Calculated properties

r2SCAN meta-GGA gives ordered In₀.₅Ga₁.₅O₃ (Cm, #8) (T = 300 K) a median free path ℓ of the phonons that carry heat of 12 nm, a median group velocity vg of the heat carriers of 2.7 km s⁻¹ and a median lifetime of heat-carrying phonons of 4.6 ps.
r2SCAN meta-GGA predicts that CdBeS2 (I-42d) (at 600 K) has a median free path ℓ of the phonons that carry heat of 83 nm, a median group velocity vg of the heat carriers of 2.6 km s⁻¹ and a median lifetime of heat-carrying phonons of 26 ps.
r²SCAN+U gives inverse spinel CuCo₂O₄ (Imma, #74) (T = 300 K) a median free path ℓ of the phonons that carry heat of 170 nm, a median group velocity vg of the heat carriers of 3.8 km s⁻¹ and a median lifetime of heat-carrying phonons of 42 ps.
r²SCAN+U predicts that zinc blende CoO (T = 300 K) has a median free path ℓ of the phonons that carry heat of 140 nm, a median group velocity vg of the heat carriers of 3.2 km s⁻¹ and a median lifetime of heat-carrying phonons of 37 ps.